Simulation summary

[r2SCAN meta-GGA] SnSiO4 [C2221], Bi_{Sn} defect, substitution level 1/4: net spin magnetic moment per cell = 1 μB, maximum spin magnetic moment on a single atom = 0.253 μB